Crystal; Symmetry; Case; Method; Electron work function [eV]
(11-22)-oriented hexagonal RuB surface; P-6m2, No. 187; -; DFT (r2SCAN); 4.36
(211)-oriented tetragonal Nb2Mo surface; I4/mmm, No. 139; -; DFT (r2SCAN); 3.83
(100)-oriented cubic V8C7 surface; P4_332, No. 212; -; DFT (PBEsol); 4.22
Sc3Te; Cmcm; (112) surface; DFT (r2SCAN); 3.30
(20-21)-oriented hexagonal ordered Hf0.25Zr0.75 surface; P6/mmm, No. 191; -; DFT (r2SCAN); 3.83
(110)-oriented monoclinic Fe4Co5Ge surface; C2/m, No. 12; -; DFT (r2SCAN); 4.50
(001)-oriented orthorhombic LaNiAg surface; Pnma, No. 62; no spin; DFT (r2SCAN); 3.65
(100)-oriented orthorhombic Sr2Ni9Ga surface; Cmmm, No. 65; -; DFT (r2SCAN); 3.51